hexagonal CaPtAs (P$\bar{6}$m2), neutral Pt antisite on the As site (PtAs), 24-atom cell, μ$_i$ = μ$_i$(pure element) by DFT (PBEsol) -> formation energy 1.71 eV
tetragonal Hf$_2$MoPt (P4/mmm), neutral O interstitial (O$_\text{i}$), 32-atom cell, μ$_i$ = μ$_i$(pure element) by DFT (r2SCAN) (remark: doubtful) -> formation energy -1.68 eV
orthorhombic ordered Sn$_{0.125}$Ge$_{0.625}$Si$_{0.25}$ (Pmm2), neutral vacancy on the Sn sublattice (VSn), 32-atom cell, μ$_i$ = μ$_i$(pure element) by LAK (remark: doubtful: it includes the strain energy of another functional's geometry) -> formation energy 2.64 eV
orthorhombic Mg$_2$MnGaN$_4$ (Pmn2$_1$), neutral vacancy on the N sublattice (VN) (site 2 of 3), 32-atom cell, μ$_i$ = μ$_i$(pure element) by hybrid DFT (HSE06) (remark: doubtful: it includes the strain energy of another functional's geometry) -> formation energy 1.42 eV
monoclinic Mg$_5$In$_2$Ga (C2/m), neutral vacancy on the Mg sublattice (VMg) (next to 4 Ga and 8 Mg), 32-atom cell, μ$_i$ = μ$_i$(pure element) by PET-MAD-S 1.6 (machine-learned potential) -> formation energy 0.39 eV
orthorhombic Hf$_2$Ga$_2$Al (Fdd2), neutral N interstitial (N$_\text{i}$), 30-atom cell, μ$_i$ = μ$_i$(pure element) by SevenNet-l3i5 (machine-learned potential) -> formation energy -1.60 eV
orthorhombic MoCoP (Pnma), neutral vacancy on the Co sublattice (VCo), 24-atom cell, μ$_i$ = μ$_i$(pure element) by DFT (PBEsol) -> formation energy 1.60 eV
monoclinic LaTl$_2$P$_2$S$_7$ (C2/m), neutral vacancy on the P sublattice (VP) (next to 4 S), 24-atom cell, μ$_i$ = μ$_i$(pure element) by hybrid DFT (HSE06) (remark: doubtful: it includes the strain energy of another functional's geometry) -> formation energy 3.69 eV
orthorhombic RbPdCuF$_5$ (Imma), neutral Pd antisite on the Cu site (PdCu), 32-atom cell, μ$_i$ = μ$_i$(pure element) by hybrid DFT (HSE06) (remark: doubtful: it includes the strain energy of another functional's geometry) -> formation energy 1.27 eV
Ba3InSe4Cl (I4/mcm), neutral In interstitial, 36-atom cell, from the pure elements by hybrid DFT (HSE06) (remark: doubtful: it includes the strain energy of another functional's geometry) -> formation energy 2.84 eV
cubic RuRh$_3$ (Pm$\bar{3}$m), neutral vacancy on the Ru sublattice (VRu), Rh-rich environment, 32 atoms per supercell by hybrid DFT (HSE06) (remark: doubtful: it includes the strain energy of another functional's geometry) -> formation energy 1.31 eV
tetragonal Au$_4$Al$_3$ (I4/mmm), neutral C interstitial (C$_\text{i}$), 35-atom cell, μ$_i$ = μ$_i$(pure element) by hybrid DFT (HSE06) (remark: doubtful: it includes the strain energy of another functional's geometry) -> formation energy 2.53 eV
orthorhombic UNi$_2$Al$_3$ (Cmmm), neutral vacancy on the Al sublattice (VAl) (site 2 of 2), 36-atom cell, μ$_i$ = μ$_i$(pure element) by DFT (r2SCAN) -> formation energy 2.49 eV
La2Ni3AuAs4 (P-4m2), neutral Ni-on-Au antisite, 40-atom cell, from the pure elements by DFT (r2SCAN) -> formation energy -0.78 eV
hexagonal V$_3$Pd$_4$ (P6/mmm), neutral vacancy on the Pd sublattice (v$_\text{Pd}$) (14-fold site), Pd-rich environment, 28 atoms per supercell by DFT (PBEsol) -> formation energy 2.29 eV
MgCrPd6 (P4/mmm), neutral H interstitial, 32-atom cell, from the pure elements by optPBE-vdW (remark: doubtful: it includes the strain energy of another functional's geometry) -> formation energy 0.10 eV
orthorhombic CaSn$_2$S$_5$ (Pmmn), neutral vacancy on the S sublattice (VS) (4-fold site), 32-atom cell, μ$_i$ = μ$_i$(pure element) by r2SCAN+rVV10 (remark: doubtful: it includes the strain energy of another functional's geometry) -> formation energy 2.03 eV
tetragonal Mg$_2$Rh$_2$Si (P4/mbm), neutral vacancy on the Rh sublattice (VRh), 40-atom cell, μ$_i$ = μ$_i$(pure element) by hybrid DFT (HSE06) (remark: doubtful: it includes the strain energy of another functional's geometry) -> formation energy 2.52 eV
cubic TiIrAl$_3$ (Pm$\bar{3}$m), neutral vacancy on the Ir sublattice (VIr), 30-atom cell, μ$_i$ = μ$_i$(pure element) by DFT (LDA) (remark: doubtful: it includes the strain energy of another functional's geometry) -> formation energy 3.63 eV
orthorhombic Al$_7$P$_3$As$_3$Sb (Imm2), neutral vacancy on the P sublattice (VP) (site 1 of 3), 28-atom cell, μ$_i$ = μ$_i$(pure element) by DFT (r2SCAN) -> formation energy 4.34 eV
trigonal CrAlF$_6$ (P$\bar{3}$1c), neutral vacancy on the Cr sublattice (VCr), 48-atom cell, μ$_i$ = μ$_i$(pure element) by r2SCAN+rVV10 -> formation energy 13.89 eV
cubic RuIr$_7$ (Fm$\bar{3}$m), neutral vacancy on the Ru sublattice (VRu), Ir-rich environment, 32 atoms per supercell by optB86b-vdW (remark: doubtful: it includes the strain energy of another functional's geometry) -> formation energy 1.42 eV
trigonal CoIn$_8$ (P31m), neutral vacancy on the In sublattice (VIn) (next to 1 Co and 8 In), In-rich environment, 27 atoms per supercell by r2SCAN+rVV10 -> formation energy 0.74 eV
AuAg2 (I4/mmm), neutral Ag-on-Au antisite, 27-atom cell, Au-rich by DFT (LDA) (remark: doubtful: it includes the strain energy of another functional's geometry) -> formation energy 0.11 eV
monoclinic Ba$_2$SrPbSe$_4$ (P2/m), neutral vacancy on the Se sublattice (VSe) (next to 3 Ba, 1 Pb and 2 Sr), 32-atom cell, μ$_i$ = μ$_i$(pure element) by N12 (remark: doubtful: it includes the strain energy of another functional's geometry) -> formation energy 3.78 eV
cubic AgCr$_4$AlS$_8$ (F$\bar{4}$3m), neutral vacancy on the Cr sublattice (VCr), 28-atom cell, μ$_i$ = μ$_i$(pure element) by DFT (r2SCAN) (remark: not the ground state) -> formation energy 4.79 eV
orthorhombic MgMnHfSe$_4$ (Imma), neutral Hf antisite on the Mn site (HfMn), 28-atom cell, μ$_i$ = μ$_i$(pure element) by DFT (PBEsol) -> formation energy -1.82 eV
tetragonal ordered GaAs$_{0.8}$Sb$_{0.2}$ (I$\bar{4}$m2), neutral vacancy on the Ga sublattice (VGa) (site 3 of 3), 30-atom cell, μ$_i$ = μ$_i$(pure element) by hybrid DFT (HSE06) (remark: doubtful: it includes the strain energy of another functional's geometry) -> formation energy 2.85 eV
tetragonal Ca$_4$PdAg (P4/mmm), neutral vacancy on the Pd sublattice (VPd), 24-atom cell, μ$_i$ = μ$_i$(pure element) by DFT (r2SCAN) -> formation energy 1.99 eV
Mg3Zr (P4/mmm), neutral Kr interstitial, 48-atom cell, Zr-rich by DFT (r2SCAN) -> formation energy 6.50 eV
tetragonal IrRh$_2$Ni$_5$ (I4/mmm), neutral Ir antisite on the Ni site (IrNi) (next to 2 Ir, 6 Ni and 4 Rh), 32-atom cell, μ$_i$ = μ$_i$(pure element) by DFT (r2SCAN) -> formation energy -0.01 eV
Pt5B2 (P-1), neutral Pt interstitial, 28-atom cell, B-rich by DFT (r2SCAN) -> formation energy 2.08 eV